Computed values

At the DFT (r2SCAN) level, the (010) surface of MgPb4S4Se (C2/m) (8.2 Å film) shows an electron affinity of 3.14 eV. According to DFT (r2SCAN), the (100) face of ordered CsCl$_{0.75}$Br$_{0.25}$ (I4/mmm) (t$_{film}$ = 3.5 Å) has an electron affinity of 0.77 eV. At the rSCAN level, the (001) face of AlP (P4$_2$/mnm) (t$_{film}$ = 11.7 Å) shows an electron affinity of 3.74 eV. At the DFT (LDA) level, the (001) face of orthorhombic perovskite YScO$_3$ (t$_{film}$ = 10.8 Å) shows an electron affinity of 2.48 eV. According to DFT (r2SCAN), the (001) face of InTaO$_4$ (C2/m) (t$_{film}$ = 6.6 Å) has an electron affinity of 5.72 eV. At the hybrid DFT (HSE06) level, the (11$\bar{2}$0) face of ordered Hg$_{0.75}$Zn$_{0.25}$Se$_{0.5}$Te$_{0.5}$ (R3m) (t$_{film}$ = 11.0 Å) shows an electron affinity of 4.33 eV. At the vdW-DF-C09 level, the (010) face of LiCdInSe$_3$ (Cm) (t$_{film}$ = 8.4 Å) shows an electron affinity of 4.11 eV. According to r²SCAN+rVV10, a sheet of Zr$_2$Sn$_3$S$_7$Se$_3$ (Cm) (layer count 1) has an electron affinity of 5.31 eV. At the r²SCAN+D3(BJ) level, a sheet of PtOF$_2$ (Pca2$_1$) (layer count 1) shows an electron affinity of 8.23 eV. At the AM05 level, a sheet of Hf3S3Se2Te (remark: doubtful) shows an electron affinity of 4.92 eV. At the TM level, the (001) surface of GaNbO4 (P2/c) (9.9 Å film) shows an electron affinity of 4.12 eV. According to DFT (r2SCAN), the (010) face of In$_2$GaP$_2$Sb (Cm) (t$_{film}$ = 4.2 Å) has an electron affinity of 3.54 eV. At the DFT (PBEsol) level, the (010) surface of Cd4HgS4Se (Imm2) (4.2 Å film) shows an electron affinity of 3.96 eV. According to DFT (r2SCAN), the (001) face of Cu$_4$ZrS$_4$ (I$\bar{4}$2m) (t$_{film}$ = 5.3 Å) has an electron affinity of 3.87 eV. According to hybrid DFT (HSE06), the (11$\bar{2}$0) face of CaSnTeO$_6$ (P312) (t$_{film}$ = 7.9 Å) has an electron affinity of 4.83 eV. According to DFT (PBEsol), a sheet of InSbSe$_3$ has an electron affinity of 4.85 eV. At the sX-LDA level, the (010) face of ordered Mg$_{0.5}$Hg$_{0.5}$S (Cm) (t$_{film}$ = 10.3 Å) shows an electron affinity of 4.38 eV. In the lab, InAs (F-43m) shows an electron affinity of 4.9 eV (300 K). According to mTASK, the (001) surface of InAs (P42/mnm) (10.8 Å film) has an electron affinity of 3.78 eV. At the hybrid DFT (HSE06) level, the (001) face of CdGa$_2$GeO$_6$ (C2/c) (t$_{film}$ = 5.2 Å) shows an electron affinity of 4.52 eV. According to vdW-DF-cx, the (100) face of ordered Cd$_{0.5}$Zn$_{0.5}$O (Pna2$_1$) (t$_{film}$ = 11.8 Å) has an electron affinity of 4.94 eV. According to BLYP+D3, the (100) face of BaSr$_3$Sb$_2$O (I4mm) (t$_{film}$ = 9.9 Å) has an electron affinity of 0.80 eV. According to DFT (PBEsol), the (110) surface of HoVO4 (I41/amd) (7.5 Å film) has an electron affinity of 5.95 eV. According to HISS, the (100) face of ordered Mg$_{0.4}$Zn$_{0.6}$Se (I$\bar{4}$m2) (t$_{film}$ = 8.1 Å) has an electron affinity of 3.33 eV. According to DFT (r2SCAN), a sheet of SnGeO$_3$ (P2$_1$/c) (2 layers thick) has an electron affinity of 3.57 eV. At the DFT (r2SCAN) level, the (11$\bar{2}$0) face of Ga$_4$BP$_5$ (R3m) (t$_{film}$ = 5.6 Å) shows an electron affinity of 4.79 eV. At the HSE06+D3 level, a sheet of WSTe (R3m) (layer count 1) (remark: doubtful) shows an electron affinity of 4.28 eV. When BeO (P63mc) is measured, the electron affinity is 1.5 eV. At the HISS level, the (110) face of zinc-blende BeO (t$_{film}$ = 10.8 Å) shows an electron affinity of 0.88 eV. At the DFT (r2SCAN) level, the (110) face of Fr$_2$NaInF$_6$ (Fm$\bar{3}$m) (t$_{film}$ = 6.4 Å) shows an electron affinity of 1.97 eV. According to DFT (r2SCAN), the (100) surface of NaAlI4 (I-4) (7.1 Å film) has an electron affinity of 2.29 eV. At the optB86b-vdW level, a sheet of AsP (P2$_1$/m) (4 layers thick) shows an electron affinity of 4.65 eV. According to SCAN+rVV10, the (010) surface of In2GaP2As (Cm) (6.1 Å film) has an electron affinity of 4.60 eV. According to N12-SX, the (100) surface of Ba2PdPH (P21/m) (13.0 Å film) has an electron affinity of 1.10 eV.